At the r²SCAN+rVV10//rev-vdW-DF2 level, the reaction Ru(EtCp)(dmpd)* → Ru(cyclo[C(CHCH3)CHCHCHCH])(dmpd)* + H* on Ru(0001) precovered with 5.0 O per nm² (1.59 nm² cell, dmpd: 2,4-dimethylpentadienyl) (remark: the same calculation in rev-vdW-DF2 missed its lab check on clean surfaces' barriers; the barrier may be too high, as the path starts above the reactants' lowest state) shows an Ea from the adsorbed reactant of 0.73 eV and a ΔETS relative to the clean surface (gas-phase reference for both) of 0.44 eV.
According to rev-vdW-DF2, the surface reaction MoO(ads) → Mo(ads) + O(ads) on Mo(110) (remark: this method missed its lab check) has an Ea from the adsorbed reactant of 0.19 eV.